First-principles data

crystal & space group & case & theory & remark & result \\
\hline
Be2GeTe3 & R3m & - & r2SCAN+rVV10 & - & mass density 5.43 g/cm^3; energy above the convex hull of competing phases 48 meV/atom; cohesive energy (E_coh) 3.51 eV per atom \\
Ba2AgO4 & I4/mmm & spin-orbit: if heavy & r2SCAN with the coupling to phonons & - & Sommerfeld constant from r2SCAN with any spin-orbit coupling correction included 1.89 mJ/(mol K²) \\
Nb3W & Cmme & - & r2SCAN meta-GGA & - & mass density 11.03 g/cm^3; energy above the convex hull of competing phases 18 meV/atom; cohesive energy (E_coh) 6.83 eV per atom; DOS at the Fermi level 1.10 per eV per atom \\
Ga6O & R-3m & no spin & HSE06 hybrid DFT & - & calculated band gap Eg 0.10 eV \\
Li3Ta2NbIr3Ga3 & P3m1 & - & r2SCAN meta-GGA & - & mass density 12.18 g/cm^3; energy above the convex hull of competing phases 0 meV/atom; cohesive energy (E_coh) 5.41 eV per atom \\
Sr3FeVReO9 & P4mm & wavelength: 555, thickness: 200 & r2SCAN meta-GGA & - & CIE a* 17; yellowness (b*) -5; CIE 1976 a,b chroma 18; flat-surface solar absorptance 68 %; visible light transmission (VLT) at 200 nm film thickness 8 %; hyperbolic bandwidth 0.28 eV \\
Li2Y2MgZr3N7 & R3m & - & r2SCAN meta-GGA & - & bulk modulus 174 GPa \\
braggite (PdPt3S4) & - & - & r2SCAN meta-GGA & - & bulk modulus 155 GPa \\
Hf3SnN & Cmcm & - & r2SCAN meta-GGA & - & E_f -1.01 eV per atom \\
In6Se3S4 & R3 & - & r2SCAN meta-GGA & - & E_f -0.61 eV per atom \\
W2MoO7F2 & C2/m & - & DFT (PBEsol) & - & cell volume per atom 14.1 Å^3/atom \\
half-Heusler ZrRuTe & - & - & r2SCAN meta-GGA & - & bulk modulus 151 GPa \\
TiGeAs & P4/nmm & - & DFT (PBEsol) & - & modulus of elasticity in shear 90 GPa; Young's modulus 219 GPa \\
Cs2Rb8Cr11Te16 & P1 & - & r2SCAN meta-GGA & - & bulk modulus 16 GPa \\
CaSn4Te5 & I4/m & temperature: 300 & DFT (PBEsol) & - & largest principal value of the PBEsol BTE lattice thermal conductivity tensor at room temperature 2.87 W/(m·K); average κL at room temperature without isotope scattering (PBEsol, phonon BTE) 2.31 W/(m·K); τ_4ph⁻¹/τ_tot⁻¹ of heat-carrying modes (300 K, BTE, PBEsol) 20.7 %; mean free path at which the normalised cumulative κph reaches 0.5 at room temperature in PBEsol BTE calculations 9.3 nm; a-axis lattice thermal conductivity at room temperature (BTE, PBEsol) 2.00 W/(m·K); BTE-calculated LTC parallel to the b axis at room temperature using the PBEsol functional 2.00 W/(m·K) \\
Hf(CN2)2 & Pbcn & - & DD-r2SCANH with spin-orbit coupling & - & calculated band gap Eg 4.99 eV \\
KNaNi2O4 & P1 & - & HSE06 hybrid DFT & - & calculated smallest direct band-gap energy Eg,dir 3.15 eV; mass density 3.66 g/cm^3; energy above the convex hull of competing phases 38 meV/atom \\
YThGeAs & R3m & - & r2SCAN+rVV10 & - & E_f -1.33 eV per atom \\
Ca5Fe2N4 & P4/ncc & - & r2SCAN meta-GGA & - & modulus of elasticity in shear 37 GPa; Young's modulus 93 GPa \\
Cs4CdTe3 & P4_2/mnm & - & r2SCAN+rVV10 & - & modulus of elasticity in shear 5 GPa; Young's modulus 14 GPa \\
TaSi2N4 & R3m & - & r2SCAN meta-GGA & - & modulus of elasticity in shear 69 GPa; Young's modulus 169 GPa \\
InPbBi & I4_1md & - & r2SCAN+rVV10 & - & mass density 9.78 g/cm^3; cohesive energy (E_coh) 2.73 eV per atom; DOS at the Fermi level 0.486 per eV per atom \\
Ag2InAlTe4 & I-4 & - & perturbation theory (r2SCAN) & - & ε∞ (AMSET input) 8.5 \\
AcP & Fm-3m & - & HSE06 hybrid DFT & - & net spin moment 0.00 μB per atom \\
Bi2As2O5S & P-1 & - & r2SCAN+D4 & without LO-TO splitting & ω_max(Γ) 728 cm⁻¹ \\
Ta3Se2 & I4/mmm & - & r2SCAN+rVV10, from the optical spectrum & - & plasma frequency ωp of the free electrons 4.37 eV \\
BeSiSb2 & I-42d & - & r2SCAN meta-GGA & - & modulus of elasticity in shear 45 GPa; Young's modulus 109 GPa \\
GaSnSbO6 & P4_2nm & - & r2SCAN meta-GGA & - & cell volume per atom 11.2 Å^3/atom \\
rock-salt ThP & - & - & G₀W₀@r2SCAN & - & hot-electron lifetime at 2 eV (G0W0) 8.9 fs; inelastic mean free path (IMFP) of 2 eV electrons from G₀W₀ 1.5 nm; inelastic mean free path (IMFP) of 5 eV electrons from G₀W₀ 0.4 nm; inelastic lifetime τ of 2 eV holes in the G0W0 approximation 13.8 fs; G0W0 hole inelastic mean free path at 2 eV 5.5 nm \\
Zn2Sc2O5 & R3m & - & r2SCAN meta-GGA & - & electronic part of the relative permittivity at the r²SCAN level 4.10 \\
Ga3AlGeTe4 & P1 & - & r2SCANh & - & calculated band gap Eg 2.01 eV \\
TiRhBi & F-43m & - & r2SCAN meta-GGA & - & cell volume per atom 20.2 Å^3/atom \\